| compound | space group | case | theory | remark | result | experiment |
|---|---|---|---|---|---|---|
| Cs2SnBrClI4 | I4mm | - | DFT-r2SCAN | doubtful | hole mass (harmonic mean over directions) 0.831 m_e | - |
| AlB$_{3}$N$_{4}$ | No. 44 | 1.5 GPa | GLLB-SC | - | mean electron effective mass 0.69 m_e | - |
| alpha-Ti | P63/mmc | - | DFT-PBEsol | - | density 4.766 g/cm³; mean distance to the nearest neighbour 2.840 Å; lattice constant a 2.896 Å; lattice constant c 4.592 Å; mean distance from the Ti site to its 12 nearest neighbours 2.868 Å | density = 4.5 g/cm³ (α, hexagonal), a = 2.95, c = 4.683 Å (α, hcp, commercially pure) |
| γ-titanium monohydride | No. 131 | (001) in-plane biaxial strain of -1.2% | WC | - | mean Fermi velocity 2.497 10⁵ m/s; energy relative to the unstrained cell 1.948 meV/atom; mean in-plane stress, positive in tension -2.733 GPa | - |
| MgPb2SSe2 | P-3m1 | - | DFT-PBE | doubtful | mean electron effective mass 0.26 m_e | - |
| LuInO$_{3}$ | No. 156 | - | MACE-MPA-0 (machine-learned potential) | - | bulk modulus 156 GPa | - |
| PdAu6CoIn2 | P3m1 | - | AM05 | not the ground state | net magnetic moment 0.17 μB/atom | - |
| VMoTe$_{4}$ | No. 187 | - | optB88-vdW | - | largest spin moment on one atom 1.174 μB | - |